First-principles data

Formula, System, Method, Remark, Result
a-GaZnO (Ga:Zn = 2:1), "O atom (bonded to 2 Ga and 1 Zn at 1.85 to 1.98 Å) (the lower in coupling of 2 such), defect-free, quenched sample 3", r2SCAN, such values missed their lab check; a learned potential made the glass, quadrupole coupling C_Q of ¹⁷O 3.71 MHz; field-gradient asymmetry η 0.33
a-InGaO (In:Ga = 1:5), "O atom (bonded to 3 Ga; 3.97 Å from the defect) at interstitial H (charge -1; as a hydroxyl; nearest metals Ga at 2.5 Å, Ga at 2.5 Å, Ga at 2.6 Å, Ga at 2.6 Å and Ga at 3.0 Å)", LAK on r2SCAN geometries, "such values missed their lab check; a learned potential made the glass; metals trap two of the electrons, and in HSE06 such forms are almost never as stable as charge +1", quadrupole coupling C_Q of ¹⁷O 6.39 MHz